HfSiO$_4$ (hafnium(IV) silicate) (I4$_1$/amd, tetragonal), $\mathrm{La_{Hf}}$-$\mathrm{La_{Hf}}$ associate, charge 0, spin 1, about C1 symmetry, nucleus: O with 1 Si at 1.65 Å and 2 Hf at 2.17 to 2.29 Å, 2.26 Å from the atom with the most spin; r2SCAN on HSE06 geometries (remark: the defect's images may have set the spin's place); nuclear quadrupole coupling constant of ¹⁷O 3.65 MHz; Voronoi spin population of the atom 0.309 electrons
undercoordinated As atom with a dangling bond and back bonds to two Ga and one In near the interface between Al$_2$O$_3$ and (110) In$_{0.5}$Ga$_{0.5}$As, 1.1 Å into the In0.5Ga0.5As from interface 2, the lower (110) face of In0.5Ga0.5As against Al2O3, total charge 0, reaction: As-H → bare As + H in a nearby bond; hybrid DFT (HSE06) (remark: one path at one site in one model; the bonds that change differ from those named; the products have a lower arrangement; not checked against measurements); energy of the transition state relative to the final state 0.46 eV; reaction energy 0.46 eV
elementary step CH$_3$CCH* + * → CH$_3$CC* + H* on NiAl(100) with Al termination; rev-vdW-DF2; C-H separation at the saddle point for the dissociating bond 1.71 Å; rigid-slab imaginary frequency at the first-order saddle point, given as a positive number 796 cm-1; net atomic Bader charges summed over the adsorbate in the transition state -2.60 e; zero-point vibrational energy correction to the forward reaction barrier -0.13 eV
interstitial oxygen near the interface between amorphous HfO$_2$ and the underlying amorphous InGaZn$_4$O$_7$, distance 0.3 Å into a-HfO$_2$ from interface 2, bonding: 1 O (q = +2), 1 Hf + 1 In + 1 Zn (q = -2); DFT (r2SCAN) (remark: one site in one model; shallow levels aren't counted; includes a wider rearrangement of the stack; the defect moves or rebonds away from this site; its depth differs with its charge); lowest-formation-energy charge state with the Fermi level at the valence band edge of amorphous InGaZn$_4$O$_7$ 1 e; stable charge state with the Fermi level at the conduction band minimum of a-InGaZn$_4$O$_7$ -2 e
clean Ge(001)-(2×1) apart from the reaction site, reaction F* + H* → HF(g) (recombinative desorption) at the two atoms of one dimer (Ge-F and Sn-H), lateral cell area of 2.56 nm²; rev-vdW-DF2//r2SCAN+rVV10 (remark: r2SCAN+rVV10 missed its lab check on barriers); reaction barrier 1.40 eV; reverse reaction barrier relative to the adsorbed product state 0.68 eV
a 2-atom Fe cluster on α-cristobalite SiO2(101) with 2.4 OSiMe3 and 2.4 OH per nm², unreacted with the surface; rev-vdW-DF2 (remark: the same calculation in r2SCAN+rVV10 missed its lab check; may include a change of the surface itself; an atom lies within the surface; rests on an intact structure that is metastable against reacting with the surface; the flat form isn't level); energy difference between heaped or upright and flat-lying structures (former minus latter) 0.04 eV
hydrogen-passivated Si(100)-2×1 surface with one hydrogen atom on each dimer atom, etch step (*Si)2(*SiH)Si• + ClF3(g) → (*Si)2(*SiH)SiF + ClF2(g) (the dangling bond taking F from ClF3), 1.18 nm² slab model; r2SCAN+rVV10 (remark: its k-points omit Γ, so the gap may be too wide); computed HOMO–LUMO gap of the thin slab before the step, including surface states 1.13 eV
amorphous Ga-Zn oxide (Ga:Zn = 2:1), Ga atom (bonded to 5 O at 1.84 to 2.07 Å), defect-free, quenched sample 8; DFT (r2SCAN) (remark: such values missed their lab check; a learned potential made the glass); ⁷¹Ga quadrupolar coupling constant C_Q -7.9 MHz; quadrupole asymmetry parameter η 0.71
β-Si3N4(0001) with 6.0 NH2 and 6.0 NH per nm², reaction N-H* + N-Ta(NMe2)4* → (N)2Ta(NMe2)3* + HNMe2 (later ligand exchange; following N-H* + Ta(NMe2)5 → N-Ta(NMe2)4* + HNMe2; the grafted Ta is bonded to one NH of the surface), 1.50 nm² cell; RPBE//r2SCAN+rVV10 (remark: r2SCAN+rVV10 missed its lab check on barriers; may be largely strain); energy barrier 1.74 eV; reverse barrier height measured from the adsorbed product state 1.23 eV
a-InZnO (In:Zn = 2:1), O atom (neighbours Zn at 1.89 Å (which has 4 O), In at 2.12 Å (5 O), Zn at 2.13 Å (5 O), In at 2.32 Å (6 O)), quenched structure 7, no defects; DFT (r2SCAN) (remark: not checked against measurements; a learned potential made the glass); O 1s BE shift (initial state only) vs. mean O BE of the defect-free film 0.36 eV
Rh(CH$_3$C(O)CHC(CH$_2$)O)(C$_2$H$_4$)$_2$ surface species on the (100) facet of Rh; rev-vdW-DF2 (remark: some starts fell apart, so it may be short-lived); shortest Rh-Rh bond length at the adsorbate/surface interface 2.54 Å; minimum adsorbate–surface C–Rh distance 2.12 Å; minimum adsorbate–surface H–Rh distance 1.82 Å; minimum adsorbate–surface O–Rh distance 2.13 Å; C–H bond length in the adsorbate 1.18 Å; longest rhodium-carbon bond length in the adsorbate 2.19 Å
CuZn (Pm-3m, cubic), fully relaxed (112)[-1-11] shear deformation; DFT (r2SCAN); energy increase ΔE relative to the unsheared crystal at 6.6% shear strain 1.8 meV per atom; energy increase ΔE relative to the unsheared crystal at 7% shear strain 2.0 meV per atom; energy increase ΔE relative to the unsheared crystal at 10.5% shear strain 3.0 meV per atom
RhAl (rhodium aluminide) (Pm-3m, cubic), $\mathrm{Au_{Rh}}$ center; RPBE on r2SCAN geometries (remark: not checked against measurements); defect formation energy of dissolved Au, chemical potentials fixed by bulk Au and bulk Rh 2.30 eV
zinc-blende indium monoantimonide, $\mathrm{I_{Sb}}$ center, atoms exchanged with reservoirs of the pure elements; r2SCAN+rVV10 with HSE06 band edges (remark: an unsure finite-size correction; not checked against measurements); formation energy with the Fermi level at midgap 0.08 eV; ground-state defect charge for E$_F$ − E$_V$ = E$_g$/2 2 e
HfZrO$_4$ (hafnium zirconate) (Pc, monoclinic), $\mathrm{Ta_{Hf}}$-$\mathrm{Al_{Hf}}$ associate, ordered phase of the alloy, minimum-energy defect configuration at each q; DFT (r2SCAN) (remark: the supercell may bias an open shell's anisotropy; not checked against measurements); dE_f/dε_∥ ((001) biaxial strain, tension positive, charge state +1, E$_F$ = E$_{VBM}$) 115 meV/%; strain derivative of the defect formation energy under uniaxial tension along [100], charge state +1, Fermi level at the VBM 7 meV/%
oxygen vacancy near the interface between a HfO$_2$/SiO$_2$ stack and Si$_{0.5}$Ge$_{0.5}$(001) strained to the silicon lattice, 0.3 Å into the Si0.5Ge0.5 from interface 1, the upper (001) face of Si0.5Ge0.5 against SiO2, total charge 0, reaction: Si-Si + HF → Si-F + H-Si; HISS (remark: one path at one site in one model; an end point may not be fully relaxed; not checked against measurements); reaction energy -0.73 eV
gas-phase dissociation BMe2(Me-amd) → BMe2 + Me-amd, Me-amd: N,N'-dimethylacetamidinato; PBE0-D3(BJ)//ωB97X-D3(BJ) (remark: not checked against measurements); bond dissociation energy at 0 K 5.02 eV
six-coordinate site of α-AlF$_3$(01-12), top Al atom (originally bonded to 6 F) carrying 1 SCH3 (the surface has 1 F fewer), A = 1.92 nm² per surface cell; r2SCAN+rVV10; Bader net atomic charge (NAC) of Al 2.61 e; combined Bader charge of the ligands -0.70 e; outward displacement of the Al atom -0.12 Å; shortest Al–surface bond length 1.82 Å; number of surface atoms still bonded to the Al atom 5
amorphous In-Zn oxide (In:Zn = 1:3), O atom (neighbours Zn at 1.93 Å (which has 4 O), In at 2.07 Å (6 O), In at 2.12 Å (6 O)), defect-free, quenched sample 5, 1 eV broadening, energy scale calibrated to ZnO's measured peak; r2SCAN with half a core hole (remark: not checked against measurements; a learned potential made the glass); peak absorption cross section at the oxygen K edge (1st peak out of 4) 1.03 Mb; σ$_{peak}$ (O K-edge, 2nd of 4 peaks) 0.88 Mb; O K-edge absorption cross section at the 3rd of 4 peaks 0.76 Mb; O K-edge XAS peak cross-section (peak 4 of 4) 0.42 Mb
gaseous V(SH)3, name: tris(sulfanyl)vanadium; binary-encounter-Bethe (BEB) theory on G0W0 levels//ωB97X-D3(BJ) (remark: not checked against measurements); Maxwellian electron-impact ionization rate coefficient at T$_e$ = 2 eV 6.5e-16 m³/s; Maxwellian electron-impact ionization rate coefficient at T$_e$ = 3 eV 4.9e-15 m³/s; Maxwellian electron-impact ionization rate coefficient at T$_e$ = 5 eV 2.9e-14 m³/s; Maxwellian electron-impact ionization rate coefficient at T$_e$ = 10 eV 1.3e-13 m³/s
the aqueous cleavage of the Si-Si bond of Si(OH)3-SiF3 (a cluster model of silicon) by water, 3 further explicit waters, in pure water, associative path; ωB97M-V/C-PCM//B3LYP-D4 (remark: this method missed its lab check; the change with temperature is unreliable); log10 of the Eyring rate constant per bond (s⁻¹) in pure water at 80 °C 3.0; log10 of the Eyring rate constant per bond (s⁻¹) in pure water at 160 °C 3.3
a-GaZnO (Ga:Zn = 1:1), O atom (neighbours Ga at 1.84 Å (which has 4 O), Zn at 1.99 Å (5 O), Zn at 2.05 Å (4 O), Zn at 2.11 Å (4 O)), quenched structure 7, no defects; LAK ΔSCF on r2SCAN geometries (remark: not checked against measurements; a learned potential made the glass); XPS chemical shift ΔE$_b$ of the O 1s level relative to its mean in the defect-free film -0.19 eV
NbAl$_3$ (niobium trialuminide) (I4/mmm, tetragonal), $\mathrm{Cl_{i}}$ center, another low-energy configuration, Cl with 5 Al and 1 Nb neighbors and 1.43 Å from the closest Al site of the perfect crystal, host Al pushed off-site; DFT (r2SCAN) (remark: rough, from a coarse k-mesh); V$_{rel}$ 25.2 Å3
ZrO$_2$:Tm (Pca2₁, 6.25% cation-site substitution, 1.56% of O sites vacant for charge balance), cell and ions relaxed to zero stress, single Zr$_{30}$Tm$_2$O$_{63}$ SQS cell, single-domain state, 1 along the long axis, 3 along P measured from the fluorite phase; DFT (LDA) (remark: not checked against measurements); elastic modulus C44 80 GPa; elastic modulus C55 81 GPa; elastic modulus C66 115 GPa
aqueous cleavage of the Ge-Si bond of Ge(OH)-Si at a corner of a ten-atom cage cut from silicon and capped with H, as on a (111) face, with Si elsewhere (a cluster model of SiGe) by HF, direct reaction in 1 M etchant without forming an adduct, 3 extra explicit solvent waters; PBE0-D3(BJ)/SMD//B3LYP-D4 (remark: this method missed its lab check; ωB97M-V's barriers for Ge and SiGe are far above those from measured etch rates); Gibbs free energy of activation ΔG‡ at 25 °C for the greatest climb from the reactants or any previously reached minimum 154.3 kJ/mol; log10 of the pseudo-first-order Eyring rate constant per bond in s⁻¹ at 25 °C and 1 mol/L etchant -14.2
c-boron nitride, $\mathrm{v_{N}}$-$\mathrm{Si_{B}}$ associate, charge -1, spin 1/2, about C1 symmetry, nucleus: B with 3 N at 1.54 to 1.56 Å and 1 Si at 2.14 Å, with the most spin; hybrid DFT (HSE06); ¹¹B quadrupolar coupling constant C$_Q$ 0.44 MHz; η 0.49; Voronoi spin population of the atom 0.378 electrons; l = 0 projected spin population in the atom's PAW sphere 0.044 electrons; PAW-sphere p spin population of the atom 0.211 electrons
AlAs (F-43m), recoiling As atom, bonded to 4 Al, 144-atom cell at 0 K, kicked about 3° off [110], 33° from pointing at a bonded neighbour, on a line that passes 0.2 Å from the As atom 4.0 Å ahead; r2SCAN molecular dynamics (remark: not checked against measurements; from the kinematics of one head-on collision with a free atom); threshold Xe ion energy for any lasting displacement damage 33.6 eV; minimum electron kinetic energy to reach the recoil threshold for any residual lattice damage 649 keV
adsorbed Si$_3$H$_8$ on Si-terminated NbSi$_2$(10-12) carrying 9.1 pre-adsorbed Cl per nm², lateral cell area: 1.53 nm²; rev-vdW-DF2 (remark: this method missed its lab check on clean surfaces; the surface itself rearranges; an adsorbed state may be short-lived; it may split as it lands; the layer has a lower arrangement that the search missed; the search may have missed a lower arrangement of the layer; may include a further rebuilding of the surface); adsorption energy E$_{ads}$ (negative = bound) -0.50 eV
cyclo[C(CH$_3$)(SiI$_3$)CHCHCHCH] on the Si-terminated ZrSi$_2$ (021) facet (axis convention c < a < b); RPBE//rev-vdW-DF2 (remark: the same calculation in rev-vdW-DF2 missed its lab check); adsorption energy E$_{ads}$ (negative = bound) 0.52 eV; formation energy w.r.t. CH$_4$(g) + SiH$_4$(g) + HI(g) + H$_2$(g) 6.25 eV
silicon vacancy (V_Si) in the vicinity of the Si(001)-Si$_3$N$_4$ interface, depth 9.3 Å in Si (interface 1), site coordinated by 4 Si; hybrid DFT (HSE06) (remark: one site in one model; a nearby site is lower; a lower state of another sort isn't counted; this method missed its lab check); vertical CTL (+1 → 0) referenced to the Si VBM 0.33 eV; ionic relaxation energy in charge state 0 after a vertical transition from charge state +1 0.07 eV; configuration coordinate displacement ΔQ for the +1/0 transition 8.6 amu^½ Å
ferroelectric o-phase (Pca21) ZrO$_2$ (001) layer between two grounded W (110) contacts, 10 cation planes, electrodes of bcc W strained to the film lattice, abrupt interfaces and one polar domain, P referenced to centrosymmetric cubic fluorite, plane numbering from the interface P points away from; r2SCAN+rVV10 (remark: not checked against measurements); local cation–anion polar displacement normal to the interface at cation plane 2 0.28 Å; local cation–anion polar displacement normal to the interface at cation plane 3 0.30 Å; local cation–anion polar displacement normal to the interface at cation plane 4 0.30 Å; local cation–anion polar displacement normal to the interface at cation plane 5 0.30 Å; local cation–anion polar displacement normal to the interface at cation plane 6 0.30 Å; local cation–anion polar displacement normal to the interface at cation plane 7 0.31 Å
an adlayer of CH3C on Al/Ru-terminated RuAl(110), 1.01 nm² cell; rev-vdW-DF2 (remark: not checked against measurements); adsorbate formation energy averaged over the layer, 8.9 nm⁻², with chemical potentials set by CH$_4$(g) and H$_2$(g) 1.60 eV; adsorbate formation energy averaged over the layer, 9.9 nm⁻², with chemical potentials set by CH$_4$(g) and H$_2$(g) 1.83 eV